Computed values

With rev-vdW-DF2//r2SCAN+rVV10, we obtain for the reaction Al* + 3 F* + Zn(C2H5)2(g) → Al vacancy + AlF2(C2H5)(g) + ZnF(C2H5)(g) at a top Al atom (originally bonded to 5 F) on five-coordinate site of α-AlF3(01-12) (periodic surface cell, 1.92 nm² in area) (remark: r2SCAN+rVV10 missed its lab check on which materials etch) an overall reaction energy per atom removed of 5.25 eV.

With HSE06-D3(BJ)//r2SCAN+rVV10, we obtain for the reaction Zn* + 2 F* + Al(CH3)3(g) → Zn vacancy + ZnF(CH3)(g) + AlF(CH3)2(g) at a top Zn atom (originally bonded to 5 F) on ZnF2(110) (1.65 nm² cell) (remark: r2SCAN+rVV10 missed its lab check on which materials etch) an overall reaction energy per atom removed of 2.10 eV.

Calculations on the etch reaction MgO(s) + 2 HCl(g) + PMe3(g) → MgCl2(PMe3)(g) + H2O(g) of bulk MgO [Fm-3m] with r2SCAN+rVV10 yield an overall reaction energy per atom removed of 0.32 eV.

Calculations on the reaction Zr* + 4 F* + HCl(g) → Zr vacancy + ZrF3Cl(g) + HF(g) at a top Zr atom (originally bonded to already come out onto the surface, 6.4 Å from its site, and has 6 F) on surface-fluorinated monoclinic ZrO2(-111) (F coverage: 18.0 atoms/nm²) (restructured surface, 1.33 nm² supercell) with r2SCAN+rVV10 (remark: this method missed its lab check on which materials etch; the surface has many rebuilt forms, and lower ones may exist; the surface is metastable, as it has a lower form) yield an overall reaction energy per atom removed of 2.72 eV.

Calculations on the etch reaction Cu(s) + 2 Hhfac(g) → Cu(hfac)2(g) + H2(g) of bulk Cu crystal [Fm-3m] with RPBE//r2SCAN+rVV10 (remark: only r2SCAN+rVV10 has a lab check's verdict) yield an overall reaction energy per atom removed of 0.99 eV.

With rev-vdW-DF2//r2SCAN+rVV10, we obtain for the etch reaction LaF3(s) + THF(g) → LaF3(THF)(g) of LaF3(s) [P-3c1] (remark: only r2SCAN+rVV10 has a lab check's verdict) an overall reaction energy per atom removed of 2.96 eV.

Calculations on the reaction Hf* + 4 F* + 2 PMe3(g) → Hf vacancy + HfF4(PMe3)2(g) at a top Hf atom (originally bonded to 6 F) on HfF4(100) facet (periodic surface cell, 1.52 nm² in area) with HSE06-D3(BJ)//r2SCAN+rVV10 (remark: not checked against measurements) yield an overall reaction energy per atom removed of 1.50 eV.

With r2SCAN+rVV10, we obtain for the reaction Ni* + 2 Cl* + 2 Hacac(g) → Ni(acac)2(g) + 2 HCl(g) at the added Ni atom (originally bonded to 4 Cl) on NiCl2(10-14) with one added NiCl2 unit (periodic surface cell, 1.44 nm² in area) (remark: this method missed its lab check on which materials etch; another spin state is close in energy) an overall reaction energy per atom removed of 0.76 eV.

With HSE06-D3(BJ)//r2SCAN+rVV10, we obtain for the reaction Ga* + 3 F* + C2H6(g) → Ga vacancy + GaF2(C2H5)(g) + HF(g) at a top Ga atom (originally bonded to 3 F and 2 O) on fluorinated β-Ga2O3 (010) surface with an F coverage of 11.6 nm⁻² (periodic surface cell, 1.37 nm² in area) (remark: r2SCAN+rVV10 missed its lab check on which materials etch; the surface is metastable, as it has a lower form) an overall reaction energy per atom removed of 4.85 eV.

With rev-vdW-DF2//r2SCAN+rVV10, we obtain for the reaction Sc* + 3 F* + Ga(NMe2)3(g) → Sc vacancy + ScF2(NMe2)(g) + GaF(NMe2)2(g) at a top Sc atom (originally bonded to 5 F) on fivefold site of ScF3(100) (periodic surface cell, 1.62 nm² in area) (remark: r2SCAN+rVV10 missed its lab check on which materials etch; the vacancy's form may be peculiar to r2SCAN+rVV10) an overall reaction energy per atom removed of 5.51 eV.

Calculations on the reaction Zr* + 4 F* + Hacac(g) → ZrF3(acac)(g) + HF(g) at the added Zr atom (originally bonded to 6 F) on β-ZrF4(100) decorated with a single ZrF4 unit (periodic surface cell, 1.54 nm² in area) with HSE06-D3(BJ)//r2SCAN+rVV10 (remark: r2SCAN+rVV10 missed its lab check on which materials etch) yield an overall reaction energy per atom removed of 1.40 eV.

With r2SCAN+rVV10, we obtain for the reaction Co* + 2 Htfac(g) → Co(tfac)2(g) + H2(g) (tfac = trifluoroacetylacetonate) at the added Co atom (originally bonded to 3 Co) on Co(0001) with an adatom (periodic surface cell, 1.31 nm² in area) (remark: not checked against measurements; another spin state is close in energy) an overall reaction energy per atom removed of -0.61 eV.

Calculations on the reaction Hf* + 4 F* + 3 C2H6(g) → Hf vacancy + HfF(C2H5)3(g) + 3 HF(g) at a top Hf atom (originally bonded to 5 F and 1 O) on F-covered amorphous HfO2 (6.7 F atoms/nm²) (periodic surface cell, 1.19 nm² in area) with HSE06-D3(BJ)//r2SCAN+rVV10 (remark: r2SCAN+rVV10 missed its lab check on which materials etch; one patch of a glass that a learned potential made; the surface is metastable, as it has a lower form) yield an overall reaction energy per atom removed of 11.12 eV.

Calculations on the reaction Al* + 3 F* + 2 Hhfac(g) → Al vacancy + AlF(hfac)2(g) + 2 HF(g) at a top Al atom (originally bonded to 3 F and 3 O) on F-terminated α-Al2O3(0001) (10.2 F/nm²) (restructured surface, 1.37 nm² supercell) with HSE06-D3(BJ)//r2SCAN+rVV10 (remark: r2SCAN+rVV10 missed its lab check on which materials etch; the starting site has a lower form; the surface has many rebuilt forms, and lower ones may exist) yield an overall reaction energy per atom removed of 3.50 eV.

Calculations on the etch reaction SnF4(s) + 3 CH4(g) → SnF(CH3)3(g) + 3 HF(g) of bulk SnF4 [I4/mmm] with RPBE//r2SCAN+rVV10 (remark: only r2SCAN+rVV10 has a lab check's verdict) yield an overall reaction energy per atom removed of 2.31 eV.

With HSE06-D3(BJ)//r2SCAN+rVV10, we obtain for the etch reaction CuI(s) + CO(g) → CuI(CO)(g) of CuI(s) [F-43m] (remark: only r2SCAN+rVV10 has a lab check's verdict) an overall reaction energy per atom removed of 1.17 eV.